Calculated properties

Compound	Space group	System	Functional	Remark	Result
Mg2MnFe2H10	P1	-	r²SCAN	-	enthalpy of formation -0.2 eV atom⁻¹
TlBiO3	R-3, No. 148	-	HSE06	-	theoretical minimum direct band gap 2.14 eV
ZnBeGeSiN4	Pmc21	-	HSE06	-	m*_DOS,e (HSE06) 0.34 m_e; n-type Fermi surface complexity factor Nv*K* from HSE06 1; smallest principal electron effective mass (HSE06) 0.33 m_e; HSE06 electron effective mass along the heaviest direction 0.39 m_e; smallest HSE06-calculated vertical energy difference between the electron band and the next band near the CB edge 1.33 eV; assured HSE06 conduction-band complexity factor 1
HgZn6Ga2S9Cl2	Imm2	-	r2SCAN+rVV10	-	magnetic moment 0.0 Bohr magnetons per atom
Cr2HfO8	Cmcm, No. 63	-	r2SCAN+rVV10	-	cell volume per atom 16 A^3/atom
BaMgH3Cl	Pnma, No. 62	-	r²SCAN	-	enthalpy of formation -1.0 eV atom⁻¹
WMoTe4	Pmn21, No. 31	-	r2SCAN+rVV10	-	magnetic moment 0.0 Bohr magnetons per atom
CuAl2PN4(101)	I-42m, No. 121	-	r2SCAN+rVV10	-	E_vac − E_VBM 4.8 eV
Na2Ca2SiTe	R-3m, No. 166	-	r2SCAN+rVV10	-	ρ 2.53 g/cm3; ΔE vs. competing phases 61 meV/atom; cohesive energy Ec 3.13 eV atom⁻¹
Li3Ga4AsTe6	R3, No. 146	-	r²SCAN	-	optical dielectric constant calculated with r2SCAN 7.74
Fe2Co3Pd6Sn	P4/mmm, No. 123	-	r²SCAN	the magnetic order is undecided	magnetic moment 1.0 Bohr magnetons per atom
AgS3O10	C2/c, No. 15	-	r²SCAN	-	elastic shear modulus 9 GPa; Young's modulus of elasticity 24 GPa
Ba2SrO3	Immm, No. 71	-	r²SCAN	-	ρ 5.71 g/cm3; ΔE vs. competing phases 21 meV/atom; cohesive energy Ec 5.21 eV atom⁻¹
Rb2GeTe3O12	R-3m, No. 166	spin-restricted	r2SCAN+U	-	ρ 5.43 g/cm3
ScRhO3	Ibca, No. 73	-	HSE06	-	theoretical minimum direct band gap 2.35 eV; theoretical fundamental gap including spin–orbit effects 2.36 eV
CoZn3Ga	R-3m, No. 166	-	r²SCAN	-	theoretical bandgap energy 0.2 eV
SrCaCuO2I2	P4nc, No. 104	-	r2SCAN+U+rVV10	-	interlayer sliding barrier 0.32 meV/Å^2; sliding barrier ΔE_slide (larger value if there are two inequivalent gaps) 0.32 meV/Å^2
Ti5AlBi	I4/mmm	-	r²SCAN	-	B0 94 GPa
B13C3N12	P-6, No. 174	-	HSE06	-	theoretical minimum direct band gap 1.40 eV
SrCr3O4	Pm-3n, No. 223	-	r²SCAN	-	magnetic moment 1.5 Bohr magnetons per atom
KYHf2Te2O12	P-3, No. 147	-	HSE06	-	theoretical bandgap energy 4.9 eV
Ba3Ca4H12BrCl(0001)	P-6, No. 174	-	r²SCAN	-	E_surf 0.5 J/m2
Be3ZnPo4	P-43m	(210) surface	r²SCAN	-	E_surf 0.4 J/m2
InSnTe3	P21/m	-	optB88-vdW, with faces that a learned potential relaxed and DFT didn't	-	5 nm particle formation energy from slabs optimized with a machine learning potential rather than DFT -0.145 eV atom⁻¹